| Crystal | Functional | Remark | Thermodynamic energy threshold E_thr at 0 K [eV] |
|---|---|---|---|
| electron-attachment-induced cleavage of vapor-phase AsOBr into neutral AsBr and the atomic oxygen anion | r2SCAN-D4//ωB97X-D3(BJ) | not checked against measurements | 3.67 |
| dissociative electron attachment to gas-phase AlI3 yielding AlI2⁻ + I | r2SCAN-D4//ωB97X-D3(BJ) | not checked against measurements | 0.84 |
| gas-phase electron-impact dissociative ionization TiCl2(OH) + e⁻ → OH⁺ + TiCl2 + 2e⁻ | r2SCAN-D4//ωB97X-D3(BJ) | not checked against measurements | 18.03 |
| the gas-phase dissociative ionization e⁻ + MoCpH(CO) → MoH(CO) + Cp⁺ + 2 e⁻ | PBE0-D3(BJ)//ωB97X-D3(BJ) | not checked against measurements | 12.14 |
| gas-phase dissociative ionization e⁻ + Si(OMe)3(O2CH) → Si(OMe)3 + O2CH⁺ (rearranged) + 2 e⁻ | ωB97M-V//ωB97X-D3(BJ) | not checked against measurements | 13.07 |
| the gas-phase dissociative electron attachment e⁻ + CrOF2 → CrOF⁻ + F | PBE0-D3(BJ)//ωB97X-D3(BJ) | not checked against measurements | 3.22 |
| dissociative (e,2e) reaction of gas-phase WF5(NH2) leading to neutral WF4(NH2) and the F⁺ ion | r2SCAN-D4//ωB97X-D3(BJ) | not checked against measurements | 22.26 |
| gas-phase DI process e⁻ + Re(OH)3 → 2e⁻ + Re(OH)2⁺ + OH | B2GP-PLYP-D3(BJ)//ωB97X-D3(BJ) | not checked against measurements; includes a large, rough spin-orbit shift; a ground state's spin is unsure | 11.61 |
| fragmentation of a free PtO molecule into the Pt⁻ anion and atomic oxygen upon electron capture | B2GP-PLYP-D3(BJ)//ωB97X-D3(BJ) | not checked against measurements; includes a large, rough spin-orbit shift | 2.10 |
| the gas-phase ion-pair formation e⁻ + AsH2(NCO) → AsH2⁺ + NCO⁻ + e⁻ | PBE0-D3(BJ)//ωB97X-D3(BJ) | not checked against measurements | 9.25 |
| the gas-phase dissociative electron attachment e⁻ + ZrCl3(NMe2) → ZrCl3⁻ + NMe2 | PBE0-D3(BJ)//ωB97X-D3(BJ) | not checked against measurements; a ground state's spin is unsure | 2.48 |
| dissociative electron attachment to gas-phase MnCl(CO)2 producing MnCl(CO)⁻ and CO | B2GP-PLYP-D3(BJ)//ωB97X-D3(BJ) | not checked against measurements; spin-contaminated | -0.37 |
| dissociative ionization of gas-phase GeHFCl2 by electron impact to give GeHCl2⁺ + F + 2e⁻ | PBE0-D3(BJ)//ωB97X-D3(BJ) | not checked against measurements | 13.31 |
| dissociative electron attachment to gas-phase RuFCl3 yielding RuFCl2⁻ + Cl | CCSD(T)//ωB97X-D3(BJ) | not checked against measurements; some of this molecule's thresholds have a large triples correction; a ground state's spin is unsure | -1.34 |
| dissociative ionization of gas-phase WO2S by electron impact to give WO2⁺ + S + 2e⁻ | B2GP-PLYP-D3(BJ)//ωB97X-D3(BJ) | not checked against measurements | 13.24 |
| gas-phase dissociative ionization e⁻ + Ga(allyl)Me → Ga(allyl) + CH3⁺ + 2 e⁻ | PBE0-D3(BJ)//ωB97X-D3(BJ) | not checked against measurements | 11.18 |